compound; symmetry; theory; result; expt.
barium gallium tin sulfide BaGa2SnS6; P1, No. 1; r2SCAN+rVV10; formation energy -1.1 eV/atom; -
cesium copper cadmium selenide CsCuCd2Se3; P4_2/mmc, No. 131; HSE06 hybrid DFT; calculated band gap 0.8 eV; -
calcium manganese arsenide Ca2MnAs2; Ibam, No. 72; r2SCAN meta-GGA; formation energy -1.2 eV/atom; -
Na2OsVO6; P21/c; r2SCAN meta-GGA; "density 6.06 g/cm³; cohesive energy 5.13 eV/atom; states at Fermi level 0.109 per eV per atom"; -
tungsten cobalt silicide WCoSi; Pnma, No. 62; r2SCAN+rVV10; "density 12.22 g/cm³; energy above competing phases 61 meV/atom; cohesive energy 6.38 eV/atom; states at Fermi level 0.47 per eV per atom"; -
Ti3As2Te2; R-3m, No. 166; anisotropic Eliashberg theory in PBEsol; superconducting temperature by anisotropic Eliashberg theory 0.6 K; -
CaYON; P2_1/c, No. 14; GGA-PBE; volume 15 Å³/atom; -
lithium tantalum fluoride LiTaF6; R-3, No. 148; r2SCAN meta-GGA; "density 4.71 g/cm³; energy above competing phases -75 meV/atom; cohesive energy 5.34 eV/atom"; -
KFe3SiO7; Cm, No. 8; r2SCAN meta-GGA; calculated least direct gap 1.74 eV; -
manganese fluoride MnF3; P2_1/c, No. 14; r2SCAN+U; formation energy -2.8 eV/atom; MnF3 (C2/c): formation enthalpy -1071.1 kJ/mol (298 K)
Rb2NiP2; I4/m; r2SCAN meta-GGA; volume 36 Å³/atom; -
Na2(NO2)(NO3); P1, No. 1; r2SCAN meta-GGA; formation energy -0.9 eV/atom; -